- monoclinic Zr$_4$NbV$_3$W$_4$ (P2/m, #10): r2SCAN+SOC (remark: doubtful: it includes the strain energy of another functional's geometry) energy of mixing ΔE$_{mix}$ (reference states: ZrNbW and ZrVW, both in space group Imma) 2.48 meV per atom